First-principles data

otherwise H-covered Si(001)-2×1 with rebonded SB steps, reaction BCl3(g) → BCl2* + Cl* (dissociative adsorption) at the two atoms of the upper terrace's last dimer (bare Si and bare Si), 4.73 nm² cell
functional: r²SCAN+rVV10
remark: not checked against measurements; a bare dimer is flat rather than buckled in some state
adsorption energy before reaction, E(adsorbed) − E(separated): -0.32 eV
ΔE_rxn from the separated reactants to the product: -2.34 eV

α-cristobalite SiO2(101) with an F coverage of 4.9 nm⁻², ligand transfer F* + SnCl4 → Cl* + SnFCl3, which hands Cl to a top Si atom (originally bonded to 3 O and 1 F), 1.63 nm² supercell
functional: ωB97M-V//r²SCAN+rVV10
remark: not checked against measurements
E_ads of the reactant prior to reaction (more negative = stronger binding): -0.40 eV
E_rxn, isolated reactants to isolated products: 0.86 eV
final-state energy before desorption, relative to the separated reactants: 0.40 eV
E_des of the gaseous product: 0.46 eV